Compound  Symmetry  System  Theory  Remark  Energy of substitution [eV]
Al5V4  #139  W atom occupying a vanadium lattice site (W(V)), substitution level 1/12  optB86b-vdW  doubtful: it includes the strain energy of another functional's geometry  0.45
Ga7P6As  #160  Ge atom occupying a Ga lattice site (Ge(Ga)) (site 6 of 7), substitution level 1/21  GGA-PBEsol  doubtful: it relaxed to a cell whose proportions differ from the given one's by over 8%  1.57
CuYbSb  #194  Pd atom occupying a Cu lattice site (Pd(Cu)), substitution level 1/8  r²SCAN  doubtful  -1.02
K2Rb3CsAs2  #156  Ge atom occupying an As lattice site (Ge(As)) (next to 1 Cs, 3 K and 7 Rb), substitution level 1/8  r²SCAN  -  2.29
AlPtMo3Ti3  #146  Cd atom occupying an Al lattice site (Cd(Al)), substitution level 1/4  OFR2  doubtful: it includes the strain energy of another functional's geometry  1.54
Co8RuS8  #139  Cl atom occupying a S lattice site (Cl(S)) (4-fold site), substitution level 1/16  mBEEF  doubtful: it includes the strain energy of another functional's geometry  1.18
ScCs2Cl5  #123  Zr atom occupying a Sc lattice site (Zr(Sc)), substitution level 1/4  r²SCAN  -  2.03
Mo3Zn2N  P4132  P substituting for N, 1 in 4  GAM  -  -0.10
InPtSr  #157  Sn atom occupying an In lattice site (Sn(In)), substitution level 1/9  r²SCAN  -  -0.09
Zn7S4Se3  #146  Br atom occupying a Se lattice site (Br(Se)), substitution level 1/6  HSE  doubtful: it includes the strain energy of another functional's geometry  2.12
Al3Ga5As6Sb2  #6  Se atom occupying a Sb lattice site (Se(Sb)) (next to 1 Al and 3 Ga), substitution level 1/4  r2SCAN-L  doubtful: it includes the strain energy of another functional's geometry  -0.07
Tl5Te3  I4/mcm  P substituting for Te (10-fold site), 1 in 12  r²SCAN  -  1.85
AlYLa2O6  #148  Lu atom occupying an Y lattice site (Lu(Y)), substitution level 1/4  GGA-PBEsol  -  -0.10
Ca3Ga5  P21/m  Si substituting for Ga (site 1 of 3), 1 in 20  WC  doubtful: it includes the strain energy of another functional's geometry  0.01
MoZr4HfN6  #156  C atom occupying a N lattice site (C(N)) (site 4 of 6), substitution level 1/24  GGA-PBEsol  -  2.12
Ba2GeTe2F2  #115  S atom occupying a Te lattice site (S(Te)), substitution level 1/8  r2SCAN+SOC  doubtful: it includes the strain energy of another functional's geometry  -0.36
ilmenite-type calcium stannate  -  Cu atom occupying a Ca lattice site (Cu(Ca)), substitution level 1/8  HSE  doubtful: it includes the strain energy of another functional's geometry  6.10
BaB2GeO6  #148  S atom occupying an O lattice site (S(O)), substitution level 1/24  SevenNet-0 (machine-learned potential)  -  3.98
TaOCl2Br  #12  S atom occupying a Cl lattice site (S(Cl)) (2-fold site), substitution level 1/12  HSE06+D3(BJ)  -  2.30
TaTi2Sb  #131  Hf atom occupying a Ta lattice site (Hf(Ta)), substitution level 1/8  MS-PBEl  doubtful: it includes the strain energy of another functional's geometry  -0.14
Sc4SiTe3  #13  Se atom occupying a Te lattice site (Se(Te)) (site 1 of 3), substitution level 1/12  GGA-PBEsol  -  -0.94
LaNbO4 (lanthanum niobate)  #88  Ge atom occupying a Nb lattice site (Ge(Nb)), substitution level 1/8  r²SCAN  -  6.44
EuFe2Si2  I4/mmm  Ru substituting for Fe, 1 in 10  MACE-MPA-0 (machine-learned potential)  -  -0.57
AlIn7P2Sb6  #6  Hf atom occupying an In lattice site (Hf(In)) (site 3 of 7), substitution level 1/14  PET-OMat-S (machine-learned potential)  -  0.40